compound  symmetry  case  theory  remark  net unpaired spin on all iridium atoms combined [electrons]  net unpaired spin on all nitrogen atoms combined [electrons]  net unpaired spin on all silicon atoms combined [electrons]
β-Si3N4  P63/m  Ir on Si's site, charge -2, spin 1/2, about C1 symmetry  DFT-HSE06  the ground state is unsure  0.64  0.28  0.08